Simulation summary

crystal  space group  theory  calculated electronic band gap E_g with SOC included [eV]
In4Cu3Ba8N5  #71  hybrid DFT (HSE06)  0.00